According to hybrid DFT (HSE06), AuBa2O2Cl (R-3m) (+2% biaxial strain in the (11-20) plane, other dimensions held) has a calculated smallest direct gap of 3.608 eV.
According to hybrid DFT (HSE06), SnHfO4 (I-4m2) (+0.8% biaxial strain in the (110) plane) has a calculated smallest direct gap of 5.117 eV.
At the LDA (VWN) level, ordered Mg0.4Cd0.6Se (R-3m) (remark: doubtful: the gap is so narrow that the bands may be crossed or inverted) shows a calculated smallest direct gap of 0.471 eV.
At the hybrid DFT (HSE06) level, B4AlP3As2 (R3m) shows a calculated smallest direct gap of 2.337 eV.
At the DD-RSH-CAM level, CuBa2O2F (R-3m) shows a calculated smallest direct gap of 5.479 eV.
According to r2SCAN+rVV10, CdAg2SnTe4 (I-42m) has a calculated smallest direct gap of 0.151 eV.
At the rev-vdW-DF2 level, HfTeF2 (R3m) shows a calculated smallest direct gap of 1.507 eV.
At the HSE06+D3(BJ) level, CN6O (Pnma) (at 4 GPa) shows a calculated smallest direct gap of 4.795 eV.
According to LAK, CsSbO2 (C2/c) (on the lattice of RbSbO2) has a calculated smallest direct gap of 2.856 eV.
At the hybrid DFT (HSE06) level, ScAgSSe (Cm) (-2% biaxial strain in the (010) plane) shows a calculated smallest direct gap of 2.413 eV.
At the DFT (PBEsol) level, wurtzite CdSe (P63mc) (+1% biaxial strain in the (10-10) plane) shows a calculated smallest direct gap of 0.455 eV. Measurements on unstrained CdSe (hexagonal, P63mc) find a band gap of 1.7 eV.
According to hybrid DFT (HSE06), BiCdRbI6 (P312) (at 4.5 GPa) has a calculated smallest direct gap of 3.309 eV.